First-principles data

According to r2SCAN+rVV10 with PBEsol's Born charges and ε∞, perovskite-phase SrTiO3 with Ba occupying 1 of the Sr sites in 4 formula units ((111) film at 0% biaxial strain, space group Pm, pseudocubic axes a ≤ b ≤ c, single domain at 0 K and fixed strain) (remark: this method missed its lab check; for one orientation of the dopants; seems to include a switch that may be irreversible; the cell is polar, so this may be a frozen ferroelectric's response; r2SCAN+rVV10 missed a lab check of how strain shifts anatase's soft mode; omits the quantum motion that keeps real SrTiO3 non-polar) has a P_ind normal to the film (E = 1 MV/cm, softer sense) of 40.90 μC/cm2 and an energy density ∫E dP on charging to 1 MV/cm in the softer of the two out-of-plane directions of 4.29 J/cm³. According to r2SCAN+rVV10 with PBEsol's Born charges and ε∞, Al/F co-substituted rutile TiO2 (1 Ti-site Al and 1 O-site F per 8 f.u.) (lowest-energy configuration sampled, (110) thin film at +2% biaxial epitaxial strain, space group P1, axes referred to ideal rutile with a ≤ b, monodomain at 0 K and constant strain) (remark: this method missed its lab check; the cell is polar, so this may be a frozen ferroelectric's response; r2SCAN+rVV10 missed a lab check of how strain shifts anatase's soft mode; undoped rutile TiO2 comes out much too soft) has a P_ind normal to the film (E = 1 MV/cm, softer sense) of 7.76 μC/cm2 and an energy density ∫E dP on charging to 1 MV/cm in the softer of the two out-of-plane directions of 4.07 J/cm³. At the DFT (PBEsol) level, perovskite-phase SrTiO3 with Ba occupying 3 of the Sr sites in 4 formula units (lowest arrangement found, (001) film clamped to the lattice of SrRuO3, space group P4mm, pseudocubic axes a ≤ b, single domain at 0 K and fixed strain) (remark: the same calculation in r2SCAN+rVV10 missed its lab check; for one orientation of the dopants; the cell is polar, so this may be a frozen ferroelectric's response; r2SCAN+rVV10 missed a lab check of how strain shifts anatase's soft mode; omits the quantum motion that keeps real SrTiO3 non-polar) shows a P_ind normal to the film (E = 1 MV/cm, softer sense) of 2.60 μC/cm2 and an energy density ∫E dP on charging to 1 MV/cm in the softer of the two out-of-plane directions of 1.32 J/cm³. At the DFT-LDA level, anatase TiO2 with 1 Ti replaced by Zr in a supercell of 8 formula units ((101) layer, 0% equibiaxial strain, P-42m monodomain, undistorted anatase axes, constant-strain conditions at 0 K) (remark: the same calculation in r2SCAN+rVV10 missed its lab check; r2SCAN+rVV10 missed a lab check of how strain shifts anatase's soft mode) shows a P_ind normal to the film (E = 1 MV/cm, softer sense) of 5.02 μC/cm2 and an energy density ∫E dP on charging to 1 MV/cm in the softer of the two out-of-plane directions of 2.48 J/cm³. At the r2SCAN+rVV10 with PBEsol's Born charges and ε∞ level, oxygen-deficient Al-doped rutile TiO2 (2 Ti-site Al and 1 O vacancy in 8 f.u.) ((110) layer lattice-matched by strain to MoO2, lowest in energy of the arrangements tried, space group P1, parent rutile cell axes with a ≤ b, single domain under constant strain at 0 K) (remark: this method missed its lab check; the cell is polar, so this may be a frozen ferroelectric's response; r2SCAN+rVV10 missed a lab check of how strain shifts anatase's soft mode; undoped rutile TiO2 comes out much too soft) shows a P_ind normal to the film (E = 1 MV/cm, softer sense) of 7.05 μC/cm2 and an energy density ∫E dP on charging to 1 MV/cm in the softer of the two out-of-plane directions of 3.72 J/cm³. At the DFT-LDA level, the rutile polymorph of TiO2 ((101) film clamped to the lattice of SnO2, space group Pc, the ideal rutile cell's axes, single domain at 0 K and fixed strain) (remark: the same calculation in r2SCAN+rVV10 missed its lab check; the cell is polar, so this may be a frozen ferroelectric's response; r2SCAN+rVV10 missed a lab check of how strain shifts anatase's soft mode; undoped rutile TiO2 comes out much too soft) shows a P_ind normal to the film (E = 1 MV/cm, softer sense) of 16.22 μC/cm2 and an energy density ∫E dP on charging to 1 MV/cm in the softer of the two out-of-plane directions of 7.85 J/cm³. At the DFT (PBEsol) level, Ge-substituted rutile TiO2 (1 Ge_Ti per 8-f.u. cell) ((110) film with the in-plane lattice parameters of RuO2, Cm symmetry, ideal rutile axes ordered a ≤ b, one domain, cell shape and volume fixed, 0 K) (remark: the same calculation in r2SCAN+rVV10 missed its lab check; for one orientation of the dopants; seems to include a switch that may be irreversible; the cell is polar, so this may be a frozen ferroelectric's response; r2SCAN+rVV10 missed a lab check of how strain shifts anatase's soft mode; undoped rutile TiO2 comes out much too soft) shows a P_ind normal to the film (E = 1 MV/cm, softer sense) of 16.19 μC/cm2 and an energy density ∫E dP on charging to 1 MV/cm in the softer of the two out-of-plane directions of 5.21 J/cm³. At the DFT-LDA level, Hf-substituted rutile TiO2 (1 Hf_Ti per 8-f.u. cell) ((110) film clamped to the lattice of RuO2, space group P1, the ideal rutile cell's axes a ≤ b, single domain at 0 K and fixed strain) (remark: the same calculation in r2SCAN+rVV10 missed its lab check; functionals disagree on how polar it is; for one orientation of the dopants; seems to include a switch that may be irreversible; the cell is polar, so this may be a frozen ferroelectric's response; r2SCAN+rVV10 missed a lab check of how strain shifts anatase's soft mode; undoped rutile TiO2 comes out much too soft) shows a P_ind normal to the film (E = 1 MV/cm, softer sense) of 28.58 μC/cm2 and an energy density ∫E dP on charging to 1 MV/cm in the softer of the two out-of-plane directions of 7.48 J/cm³. At the r2SCAN+rVV10 with PBEsol's Born charges and ε∞ level, SrTiO3 perovskite ((110) film at -3% biaxial strain, space group Imm2, pseudocubic axes a ≤ b, single domain at 0 K and fixed strain) (remark: this method missed its lab check; functionals disagree on whether it's polar; seems to include a switch that may be irreversible; the cell is polar, so this may be a frozen ferroelectric's response; r2SCAN+rVV10 missed a lab check of how strain shifts anatase's soft mode; omits the quantum motion that keeps real SrTiO3 non-polar) shows a P_ind normal to the film (E = 1 MV/cm, softer sense) of 30.58 μC/cm2 and an energy density ∫E dP on charging to 1 MV/cm in the softer of the two out-of-plane directions of 5.49 J/cm³. At the r2SCAN+rVV10 with PBEsol's Born charges and ε∞ level, oxygen-deficient Sc-doped rutile TiO2 (2 Ti-site Sc and 1 O vacancy in 8 f.u.) (+2% biaxially strained (110) film, most stable arrangement identified, orthorhombic Imm2, axes as in ideal rutile, taking a ≤ b, single-domain state at constant strain and 0 K) (remark: this method missed its lab check; functionals disagree on whether it's polar; for one orientation of the dopants; r2SCAN+rVV10 missed a lab check of how strain shifts anatase's soft mode; undoped rutile TiO2 comes out much too soft) shows a P_ind normal to the film (E = 1 MV/cm, softer sense) of 2.02 μC/cm2 and an energy density ∫E dP on charging to 1 MV/cm in the softer of the two out-of-plane directions of 1.01 J/cm³. According to DFT-LDA, perovskite-phase SrTiO3 with Ba occupying 3 of the Sr sites in 4 formula units (lowest arrangement found, (001) film clamped to the lattice of LaNiO3, space group P4mm, pseudocubic axes a ≤ b, single domain at 0 K and fixed strain) (remark: the same calculation in r2SCAN+rVV10 missed its lab check; for one orientation of the dopants; the cell is polar, so this may be a frozen ferroelectric's response; r2SCAN+rVV10 missed a lab check of how strain shifts anatase's soft mode; omits the quantum motion that keeps real SrTiO3 non-polar) has a P_ind normal to the film (E = 1 MV/cm, softer sense) of 1.60 μC/cm2 and an energy density ∫E dP on charging to 1 MV/cm in the softer of the two out-of-plane directions of 0.78 J/cm³. According to r2SCAN+rVV10 with PBEsol's Born charges and ε∞, oxygen-deficient Al-doped rutile TiO2 (2 Ti-site Al and 1 O vacancy in 8 f.u.) (lowest arrangement found, (100) film at 0% biaxial strain, space group Cm, the ideal rutile cell's axes, single domain at 0 K and fixed strain) (remark: this method missed its lab check; r2SCAN+rVV10 missed a lab check of how strain shifts anatase's soft mode; undoped rutile TiO2 comes out much too soft) has a P_ind normal to the film (E = 1 MV/cm, softer sense) of 2.59 μC/cm2 and an energy density ∫E dP on charging to 1 MV/cm in the softer of the two out-of-plane directions of 1.31 J/cm³. At the DFT (PBEsol) level, rutile TiO2 with 2 Al for Ti and 1 O vacancy in 16 formula units (lowest arrangement found, (101) film at -2% biaxial strain, space group P1, the ideal rutile cell's axes, single domain at 0 K and fixed strain) (remark: the same calculation in r2SCAN+rVV10 missed its lab check; the rutile cell can't hold a distortion that may lower it; for one orientation of the dopants; the cell is polar, so this may be a frozen ferroelectric's response; r2SCAN+rVV10 missed a lab check of how strain shifts anatase's soft mode; undoped rutile TiO2 comes out much too soft) shows a P_ind normal to the film (E = 1 MV/cm, softer sense) of 23.14 μC/cm2 and an energy density ∫E dP on charging to 1 MV/cm in the softer of the two out-of-plane directions of 6.49 J/cm³. At the DFT (PBEsol) level, rutile TiO2 with 2 Al for Ti and 1 O vacancy in 16 formula units (lowest arrangement found, (101) film clamped to the lattice of IrO2, space group P1, the ideal rutile cell's axes, single domain at 0 K and fixed strain) (remark: the same calculation in r2SCAN+rVV10 missed its lab check; the rutile cell can't hold a distortion that may lower it; functionals give different space groups; for one orientation of the dopants; seems to include a switch that may be irreversible; the cell is polar, so this may be a frozen ferroelectric's response; r2SCAN+rVV10 missed a lab check of how strain shifts anatase's soft mode; undoped rutile TiO2 comes out much too soft) shows a P_ind normal to the film (E = 1 MV/cm, softer sense) of 26.95 μC/cm2 and an energy density ∫E dP on charging to 1 MV/cm in the softer of the two out-of-plane directions of 5.27 J/cm³. According to r2SCAN+rVV10 with PBEsol's Born charges and ε∞, oxygen-deficient Sc-doped rutile TiO2 (2 Ti-site Sc and 1 O vacancy in 8 f.u.) (coherent (101) epitaxy on SnO2, most stable of the configurations tested, P1, ideal rutile setting, single-domain state at 0 K, strain held fixed) (remark: this method missed its lab check; r2SCAN+rVV10 missed a lab check of how strain shifts anatase's soft mode; undoped rutile TiO2 comes out much too soft) has a P_ind normal to the film (E = 1 MV/cm, softer sense) of 3.39 μC/cm2 and an energy density ∫E dP on charging to 1 MV/cm in the softer of the two out-of-plane directions of 1.69 J/cm³. At the DFT (PBEsol) level, oxygen-deficient Ga-doped rutile TiO2 (2 Ti-site Ga and 1 O vacancy in 8 f.u.) (coherent (101) epitaxy on MoO2, most stable of the configurations tested, P1, ideal rutile setting, single-domain state at 0 K, strain held fixed) (remark: the same calculation in r2SCAN+rVV10 missed its lab check; for one orientation of the dopants; r2SCAN+rVV10 missed a lab check of how strain shifts anatase's soft mode; undoped rutile TiO2 comes out much too soft) shows a P_ind normal to the film (E = 1 MV/cm, softer sense) of 4.47 μC/cm2 and an energy density ∫E dP on charging to 1 MV/cm in the softer of the two out-of-plane directions of 2.27 J/cm³. At the r2SCAN+rVV10 with PBEsol's Born charges and ε∞ level, oxygen-deficient Y-doped rutile TiO2 (2 Ti-site Y and 1 O vacancy in 8 f.u.) (+2% biaxially strained (110) film, most stable arrangement identified, orthorhombic Imm2, axes as in ideal rutile, taking a ≤ b, single-domain state at constant strain and 0 K) (remark: this method missed its lab check; for one orientation of the dopants; r2SCAN+rVV10 missed a lab check of how strain shifts anatase's soft mode; undoped rutile TiO2 comes out much too soft) shows a P_ind normal to the film (E = 1 MV/cm, softer sense) of 1.15 μC/cm2 and an energy density ∫E dP on charging to 1 MV/cm in the softer of the two out-of-plane directions of 0.57 J/cm³. At the DFT (PBEsol) level, oxygen-deficient Y-doped rutile TiO2 (2 Ti-site Y and 1 O vacancy in 8 f.u.) (lowest-energy arrangement identified, coherent (110) epitaxial film on IrO2, Cm, a ≤ b in the ideal rutile setting, single-domain constant-strain response at 0 K) (remark: the same calculation in r2SCAN+rVV10 missed its lab check; the rutile cell is partly reconstructed; functionals disagree on how polar it is; for one orientation of the dopants; the cell is polar, so this may be a frozen ferroelectric's response; r2SCAN+rVV10 missed a lab check of how strain shifts anatase's soft mode; undoped rutile TiO2 comes out much too soft) shows a P_ind normal to the film (E = 1 MV/cm, softer sense) of 1.34 μC/cm2 and an energy density ∫E dP on charging to 1 MV/cm in the softer of the two out-of-plane directions of 0.67 J/cm³. According to r2SCAN+rVV10 with PBEsol's Born charges and ε∞, oxygen-deficient Al-doped rutile TiO2 (2 Ti-site Al and 1 O vacancy in 8 f.u.) (lowest arrangement found, (110) film strained 50% of the way to the lattice of SnO2, space group P1, the ideal rutile cell's axes a ≤ b, single domain at 0 K and fixed strain) (remark: this method missed its lab check; functionals disagree on whether it's polar; the field probably drives it into or near another form; the cell is polar, so this may be a frozen ferroelectric's response; r2SCAN+rVV10 missed a lab check of how strain shifts anatase's soft mode; undoped rutile TiO2 comes out much too soft) has a P_ind normal to the film (E = 1 MV/cm, softer sense) of 17.13 μC/cm2 and an energy density ∫E dP on charging to 1 MV/cm in the softer of the two out-of-plane directions of 12.08 J/cm³. At the r2SCAN+rVV10 with PBEsol's Born charges and ε∞ level, perovskite SrTiO3 with 1 Hf for Ti in 4 formula units ((001) film at 0% biaxial strain, space group P1, pseudocubic axes a ≤ b, single domain at 0 K and fixed strain) (remark: this method missed its lab check; for one orientation of the dopants; the cell is polar, so this may be a frozen ferroelectric's response; r2SCAN+rVV10 missed a lab check of how strain shifts anatase's soft mode; omits the quantum motion that keeps real SrTiO3 non-polar) shows a P_ind normal to the film (E = 1 MV/cm, softer sense) of 5.83 μC/cm2 and an energy density ∫E dP on charging to 1 MV/cm in the softer of the two out-of-plane directions of 3.23 J/cm³. At the DFT-LDA level, perovskite-phase SrTiO3 with Zr occupying 1 of the Ti sites in 4 formula units ((111) film clamped to the lattice of SrRuO3, space group P1, pseudocubic axes a ≤ b ≤ c, single domain at 0 K and fixed strain) (remark: the same calculation in r2SCAN+rVV10 missed its lab check; for one orientation of the dopants; the cell is polar, so this may be a frozen ferroelectric's response; r2SCAN+rVV10 missed a lab check of how strain shifts anatase's soft mode; omits the quantum motion that keeps real SrTiO3 non-polar) shows a P_ind normal to the film (E = 1 MV/cm, softer sense) of 12.58 μC/cm2 and an energy density ∫E dP on charging to 1 MV/cm in the softer of the two out-of-plane directions of 4.62 J/cm³. According to DFT-LDA, perovskite SrTiO3 ((111) film clamped to the lattice of BaSnO3, space group Cc, pseudocubic axes a ≤ b ≤ c, single domain at 0 K and fixed strain) (remark: the same calculation in r2SCAN+rVV10 missed its lab check; the cell is polar, so this may be a frozen ferroelectric's response; r2SCAN+rVV10 missed a lab check of how strain shifts anatase's soft mode; omits the quantum motion that keeps real SrTiO3 non-polar) has a P_ind normal to the film (E = 1 MV/cm, softer sense) of 3.14 μC/cm2 and an energy density ∫E dP on charging to 1 MV/cm in the softer of the two out-of-plane directions of 1.57 J/cm³. At the DFT-LDA level, PbTiO3 perovskite (pseudomorphic (001) layer, in-plane strain ε_xx = ε_yy = -3%, P4mm, pseudocubic axes b ≥ a, one domain, constant-strain conditions at 0 K) (remark: the same calculation in r2SCAN+rVV10 missed its lab check; functionals give different forms of the perovskite cell; the cell is polar, so this may be a frozen ferroelectric's response; r2SCAN+rVV10 missed a lab check of how strain shifts anatase's soft mode) shows a P_ind normal to the film (E = 1 MV/cm, softer sense) of 2.13 μC/cm2 and an energy density ∫E dP on charging to 1 MV/cm in the softer of the two out-of-plane directions of 1.07 J/cm³. At the DFT (PBEsol) level, oxygen-deficient Mg-doped rutile TiO2 (1 Ti-site Mg and 1 O vacancy in 8 f.u.) (coherent (101) epitaxy on MoO2, most stable of the configurations tested, P1, ideal rutile setting, single-domain state at 0 K, strain held fixed) (remark: the same calculation in r2SCAN+rVV10 missed its lab check; for one orientation of the dopants; the cell is polar, so this may be a frozen ferroelectric's response; r2SCAN+rVV10 missed a lab check of how strain shifts anatase's soft mode; undoped rutile TiO2 comes out much too soft) shows a P_ind normal to the film (E = 1 MV/cm, softer sense) of 12.21 μC/cm2 and an energy density ∫E dP on charging to 1 MV/cm in the softer of the two out-of-plane directions of 6.39 J/cm³. At the r2SCAN+rVV10 with PBEsol's Born charges and ε∞ level, Si-substituted rutile TiO2 (1 Si_Ti per 8-f.u. cell) ((110) film clamped to the lattice of RuO2, space group P1, the ideal rutile cell's axes a ≤ b, single domain at 0 K and fixed strain) (remark: this method missed its lab check; for one orientation of the dopants; seems to include a switch that may be irreversible; the cell is polar, so this may be a frozen ferroelectric's response; r2SCAN+rVV10 missed a lab check of how strain shifts anatase's soft mode; undoped rutile TiO2 comes out much too soft) shows a P_ind normal to the film (E = 1 MV/cm, softer sense) of 14.22 μC/cm2 and an energy density ∫E dP on charging to 1 MV/cm in the softer of the two out-of-plane directions of 6.17 J/cm³. According to DFT (PBEsol), oxygen-deficient Mg-doped rutile TiO2 (1 Ti-site Mg and 1 O vacancy in 8 f.u.) (coherent (101) epitaxy on RuO2, most stable of the configurations tested, P1, ideal rutile setting, single-domain state at 0 K, strain held fixed) (remark: the same calculation in r2SCAN+rVV10 missed its lab check; for one orientation of the dopants; the cell is polar, so this may be a frozen ferroelectric's response; r2SCAN+rVV10 missed a lab check of how strain shifts anatase's soft mode; undoped rutile TiO2 comes out much too soft) has a P_ind normal to the film (E = 1 MV/cm, softer sense) of 7.87 μC/cm2 and an energy density ∫E dP on charging to 1 MV/cm in the softer of the two out-of-plane directions of 3.88 J/cm³. At the r2SCAN+rVV10 with PBEsol's Born charges and ε∞ level, perovskite SrTiO3:La,Al (1 La_Sr + 1 Al_Ti per 4 f.u.) (lowest-energy site configuration examined, film of (001) orientation biaxially strained to +3%, P1 space group, pseudocubic axes with b ≥ a, single domain at 0 K with the lattice held fixed) (remark: this method missed its lab check; for one orientation of the dopants; the cell is polar, so this may be a frozen ferroelectric's response; r2SCAN+rVV10 missed a lab check of how strain shifts anatase's soft mode; omits the quantum motion that keeps real SrTiO3 non-polar) shows a P_ind normal to the film (E = 1 MV/cm, softer sense) of 3.85 μC/cm2 and an energy density ∫E dP on charging to 1 MV/cm in the softer of the two out-of-plane directions of 1.92 J/cm³. According to DFT-LDA, oxygen-deficient Mg-doped rutile TiO2 (1 Ti-site Mg and 1 O vacancy in 8 f.u.) (lowest-energy arrangement considered, +2% biaxial epitaxial strain, (001) film, space group Cm, ideal rutile axes ordered a ≤ b, single-domain state at 0 K with strain held fixed) (remark: the same calculation in r2SCAN+rVV10 missed its lab check; functionals disagree on whether it's polar; r2SCAN+rVV10 missed a lab check of how strain shifts anatase's soft mode; undoped rutile TiO2 comes out much too soft) has a P_ind normal to the film (E = 1 MV/cm, softer sense) of 9.07 μC/cm2 and an energy density ∫E dP on charging to 1 MV/cm in the softer of the two out-of-plane directions of 4.38 J/cm³. At the DFT (PBEsol) level, oxygen-deficient Al-doped rutile TiO2 (2 Ti-site Al and 1 O vacancy in 16 f.u.) ((110) layer lattice-matched by strain to MoO2, lowest in energy of the arrangements tried, space group P1, parent rutile cell axes with a ≤ b, single domain under constant strain at 0 K) (remark: the same calculation in r2SCAN+rVV10 missed its lab check; the rutile cell can't hold a distortion that may lower it; functionals disagree on whether it's polar; for one orientation of the dopants; the cell is polar, so this may be a frozen ferroelectric's response; r2SCAN+rVV10 missed a lab check of how strain shifts anatase's soft mode; undoped rutile TiO2 comes out much too soft) shows a P_ind normal to the film (E = 1 MV/cm, softer sense) of 5.68 μC/cm2 and an energy density ∫E dP on charging to 1 MV/cm in the softer of the two out-of-plane directions of 2.77 J/cm³. At the DFT-LDA level, perovskite SrTiO3 with 4 Ba for Sr in 8 formula units (one quasi-random cell, (111) film at +2% biaxial strain, space group Cc, pseudocubic axes a ≤ b ≤ c, single domain at 0 K and fixed strain) (remark: the same calculation in r2SCAN+rVV10 missed its lab check; for one orientation of the dopants; the cell is polar, so this may be a frozen ferroelectric's response; r2SCAN+rVV10 missed a lab check of how strain shifts anatase's soft mode; omits the quantum motion that keeps real SrTiO3 non-polar) shows a P_ind normal to the film (E = 1 MV/cm, softer sense) of 8.06 μC/cm2 and an energy density ∫E dP on charging to 1 MV/cm in the softer of the two out-of-plane directions of 4.32 J/cm³. According to DFT-LDA, perovskite-phase SrTiO3 with Ba occupying 4 of the Sr sites in 8 formula units (one quasi-random cell, (001) film clamped to the lattice of SrVO3, space group P42mc, pseudocubic axes a ≤ b, single domain at 0 K and fixed strain) (remark: the same calculation in r2SCAN+rVV10 missed its lab check; for one orientation of the dopants; the cell is polar, so this may be a frozen ferroelectric's response; r2SCAN+rVV10 missed a lab check of how strain shifts anatase's soft mode; omits the quantum motion that keeps real SrTiO3 non-polar) has a P_ind normal to the film (E = 1 MV/cm, softer sense) of 2.23 μC/cm2 and an energy density ∫E dP on charging to 1 MV/cm in the softer of the two out-of-plane directions of 1.13 J/cm³. According to DFT (PBEsol), rutile TiO2 with 2 Y for Ti and 1 O vacancy in 8 formula units (lowest arrangement found, (101) film clamped to the lattice of RuO2, space group P1, the ideal rutile cell's axes, single domain at 0 K and fixed strain) (remark: the same calculation in r2SCAN+rVV10 missed its lab check; the rutile cell is partly reconstructed; the cell is polar, so this may be a frozen ferroelectric's response; r2SCAN+rVV10 missed a lab check of how strain shifts anatase's soft mode; undoped rutile TiO2 comes out much too soft) has a P_ind normal to the film (E = 1 MV/cm, softer sense) of 4.30 μC/cm2 and an energy density ∫E dP on charging to 1 MV/cm in the softer of the two out-of-plane directions of 2.15 J/cm³.